Computed values

Formula, Symmetry, Theory, Result
LaGaBi2, P4/mmm, r2SCAN+rVV10, interband imaginary permittivity ε″ at 0.5 eV 101; interband imaginary permittivity ε″ at 0.75 eV 68; interband imaginary permittivity ε″ at 1 eV 35; interband imaginary permittivity ε″ at 1.25 eV 26; interband imaginary permittivity ε″ at 1.5 eV 22; interband imaginary permittivity ε″ at 2 eV 19
Ga5MnRh4, P4/mmm, r²SCAN, interband imaginary permittivity ε″ at 3 eV 13; interband imaginary permittivity ε″ at 5 eV 5.9
LaAgAuAl2, I-4m2, r²SCAN, interband imaginary permittivity ε″ at 0.5 eV 52; interband imaginary permittivity ε″ at 0.75 eV 37; interband imaginary permittivity ε″ at 1 eV 25; interband imaginary permittivity ε″ at 1.25 eV 18; interband imaginary permittivity ε″ at 1.5 eV 15; interband imaginary permittivity ε″ at 2 eV 12
La4GaTe2Se, P2/m, r2SCAN+rVV10, interband imaginary permittivity ε″ at 3 eV 4.2; interband imaginary permittivity ε″ at 5 eV 8.0